Simulation summary

| Formula | Symmetry | System | Method | Remark | Formation energy [eV] |
|---|---|---|---|---|---|
| ScAsSe | I4/mmm | neutral As vacancy, 30-atom cell, from the pure elements | GGA-PBEsol | doubtful | 0.72 |
| Al$_{4}$Cu$_{3}$Ag$_{2}$Ti | Cm | Va$_{\mathrm{Ag}}^{×}$ defect (11-fold site), 30-atom cell, from the pure elements | r²SCAN | doubtful: it includes the strain energy of another functional's geometry | 0.50 |
| Ag$_{5}$IrSc$_{6}$ | Immm | Va$_{\mathrm{Ag}}^{×}$ defect (site 2 of 3), 24-atom cell, from the pure elements | GGA-PBEsol | - | 1.19 |
| ordered Zr$_{0.5}$Ti$_{1.5}$N | Amm2 | Va$_{\mathrm{N}}^{×}$ defect (next to 5 Ti and 1 Zr), 24-atom cell, from the pure elements | r²SCAN | - | 4.45 |
| ordered Ga$_{0.125}$Al$_{0.875}$As$_{0.5}$Sb$_{0.5}$ | R3 | Ga$_{\mathrm{As}}^{×}$ defect (next to 3 Al and 1 Ga), 32-atom cell, from the pure elements | DFT-LDA | doubtful: it includes the strain energy of another functional's geometry | 1.34 |
| Ta3WS6Te2 | P1 | neutral S vacancy (site 4 of 6), 24-atom cell, from the pure elements | r2SCAN+D3(BJ) | doubtful: it includes the strain energy of another functional's geometry | 3.41 |
| Ga$_{2}$AgAu$_{7}$Sb$_{2}$ | I4/mmm | C$_{\mathrm{i}}^{×}$ defect, 24-atom cell, from the pure elements | HSE | doubtful: it includes the strain energy of another functional's geometry | 3.34 |
| Ni$_{8}$LaP$_{2}$ | C2/m | Va$_{\mathrm{Ni}}^{×}$ defect (next to 9 Ni and 2 P), 33-atom cell, from the pure elements | MACE-MPA-0 (machine-learned potential) | - | 1.17 |
| VRbOBr$_{4}$ | C2 | O$_{\mathrm{i}}^{×}$ defect, 28-atom cell, from the pure elements | rVV10 | - | -0.51 |
| CrAsTe | P2$_{1}$3 | Te$_{\mathrm{As}}^{×}$ defect, 24-atom cell, from the pure elements | GGA-PBEsol | - | 0.26 |
| Zr$_{2}$Y$_{3}$N$_{4}$ | P$\bar{3}$m1 | Va$_{\mathrm{N}}^{×}$ defect (site 2 of 2), 36-atom cell, from the pure elements | r2SCAN+SOC | - | 4.17 |
| Sc$_{8}$PTe$_{3}$S$_{3}$ | R$\bar{3}$m | N$_{\mathrm{i}}^{×}$ defect, 30-atom cell, from the pure elements | r²SCAN | - | -1.75 |